First-principles data

Formula & Space group & Method & Volume [Å³/atom] \\
\hline
orthorhombic Ta$_2$Rh$_5$Al & Pbam, no. 55 & r2SCAN & 14.5 \\
A15 Ta3Ge & Pm-3n & r2SCAN & 17.1 \\
BaPb2S3 & Immm & r²SCAN+rVV10 & 28.3 \\
rhombohedral KNa$_2$AcI$_6$ & R3, no. 146 & r²SCAN+rVV10 & 43.0 \\
monoclinic Ag$_2$PdF$_7$ & C2/c, no. 15 & r2SCAN & 15.3 \\
AgNi5Te8 & F-43m & r2SCAN & 22.9 \\
monoclinic Tl$_2$SrV$_3$F$_{12}$ & C2/m, no. 12 & r²SCAN+U & 15.6 \\
orthorhombic KGdMgSe$_3$ & Cmcm, no. 63 & r²SCAN+rVV10 & 28.5 \\
monoclinic PdAgAu$_2$Sn$_6$ & P2$_1$/c, no. 14 & r2SCAN & 23.1 \\
La3Bi13Ti12O48 & P1 & r2SCAN & 12.8 \\
GaTiI4 & C2/m & r²SCAN+U+rVV10 & 35.8 \\
orthorhombic Na$_3$CoH$_6$ & Pnma, no. 62 & r2SCAN & 10.5 \\
monoclinic Y$_2$Pd$_2$Si & C2/c, no. 15 & r2SCAN & 19.9 \\
CsHg2F8 & Immm & r2SCAN & 20.1 \\
triclinic LiBaHg$_2$F$_8$ & P-1, no. 2 & r2SCAN & 15.6 \\
orthorhombic Y$_5$Al$_2$Sb$_2$ & Cmce, no. 64 & r²SCAN+rVV10 & 27.3 \\